Simulation summary

BEEF-vdW on rev-vdW-DF2 geometries run on Al2O3(0001) (α phase, clean surface), ordered monolayer of the thiol C8H18S (R-SH → RS* + H*, R = octyl, H* on a surface anion) (remark: not checked against measurements; a small difference, which magnifies errors) finished: ΔE_rxn per additional molecule for a coverage change from 2.56 to 3.41 nm⁻² (exothermic if negative) = -1.6 eV, ΔE_rxn per additional molecule for a coverage change from 3.41 to 5.11 nm⁻² (exothermic if negative) = -1.4 eV
optB88-vdW on rev-vdW-DF2 geometries run on clean monoclinic HfO2(001), ordered monolayer of the phosphonic acid C6H7O3P (R-PO(OH)2 → RPO3H* + H*, R = phenyl, H* on a surface anion) (remark: not checked against measurements; a small difference, which magnifies errors; at one density or more, includes a rearrangement of the surface; at one density or more, protons moved, so the layer isn't quite the equation's product) finished: ΔE_rxn per additional molecule for a coverage change from 2.53 to 3.79 nm⁻² (exothermic if negative) = -3.4 eV
optB88-vdW on rev-vdW-DF2 geometries run on α-quartz SiO2(0001) with a surface concentration of geminal silanols of 9.7 × 10¹⁴ cm⁻², ordered monolayer of the aminosilane C15H35NSi (O-H* + R-SiMe2(NMe2) → O-SiMe2R* + HNMe2, R = undecyl) (remark: not checked against measurements; a small difference, which magnifies errors) finished: ΔE_rxn per additional molecule for a coverage change from 1.95 to 2.44 nm⁻² (exothermic if negative) = -1.2 eV, ΔE_rxn per additional molecule for a coverage change from 2.44 to 3.25 nm⁻² (exothermic if negative) = -0.5 eV
rev-vdW-DF2//r²SCAN+rVV10 run on bare (110) face of molybdenum, inhibitor layer of ethanol (bound by EtOH → C2H5O* + ½ H2), in-plane cell area 1.54 nm² (remark: r2SCAN+rVV10 missed its lab check on layers' densities and losses) finished: reaction energy per additional molecule on increasing the coverage from 0 to 0.7 nm⁻² = -1.87 eV, reaction energy per additional molecule on increasing the coverage from 0.7 to 1.3 nm⁻² = -1.76 eV, reaction energy per additional molecule on increasing the coverage from 1.3 to 2.6 nm⁻² = -1.82 eV, reaction energy per additional molecule on increasing the coverage from 2.6 to 3.3 nm⁻² = -1.72 eV, reaction energy per additional molecule on increasing the coverage from 3.3 to 4.6 nm⁻² = -1.59 eV, reaction energy per additional molecule on increasing the coverage from 4.6 to 5.2 nm⁻² = -1.07 eV
r²SCAN+rVV10 run on amorphous WO3 with 4.1 OH/nm² (model of the native oxide on W), inhibitor layer of 3-hexyne (bound by hexyne + H* → C6H11*), in-plane cell area 1.46 nm² (remark: this method missed its lab check on layers' densities and losses; one patch of a glass that a learned potential made) finished: reaction energy per additional molecule on increasing the coverage from 0 to 0.7 nm⁻² = -1.87 eV, reaction energy per additional molecule on increasing the coverage from 0.7 to 1.4 nm⁻² = -1.86 eV, reaction energy per additional molecule on increasing the coverage from 1.4 to 2 nm⁻² = -1.68 eV, reaction energy per additional molecule on increasing the coverage from 2 to 2.7 nm⁻² = -1.39 eV, reaction energy per additional molecule on increasing the coverage from 2.7 to 3.4 nm⁻² = -0.67 eV
BEEF-vdW on rev-vdW-DF2 geometries run on Cu(100) (clean surface), ordered monolayer of the phosphonic acid C18H39O3P (R-PO(OH)2 → RPO3* + H2, R = octadecyl) (remark: not checked against measurements; a small difference, which magnifies errors) finished: ΔE_rxn per additional molecule for a coverage change from 3.94 to 4.51 nm⁻² (exothermic if negative) = 0.9 eV, ΔE_rxn per additional molecule for a coverage change from 4.51 to 5.26 nm⁻² (exothermic if negative) = 5.5 eV
r²SCAN+rVV10 run on a-Ta2O5 with an OH site density of 4.7 sites/nm², inhibitor layer of pyridine (bound by pyridine → pyridine*), in-plane cell area 1.27 nm² (remark: this method missed its lab check on layers' densities and losses; one patch of a glass that a learned potential made; the slab has a lower form) finished: reaction energy per additional molecule on increasing the coverage from 0 to 0.8 nm⁻² = -1.49 eV
RPBE//r²SCAN+rVV10 run on clean (100)-oriented TiN surface, inhibitor layer of 1,3-dimethylimidazol-2-ylidene (bound by IMe → C5H7N2* + ½ H2), in-plane cell area 1.78 nm² (remark: r2SCAN+rVV10 missed its lab check on layers' densities and losses) finished: reaction energy per additional molecule on increasing the coverage from 3.4 to 3.9 nm⁻² = 2.38 eV